{"compound": "mercury beryllium telluride Hg2BeTe3", "space_group": "Cc, monoclinic", "system": "gap: HSE06, wavelength: 225, period: 100, width: 30, height: 150", "method": "r2SCAN with the gap of HSE06, with independent particles", "film's refractive index n at 225 nm": 2.40, "film's extinction coefficient k at 225 nm": 1.81}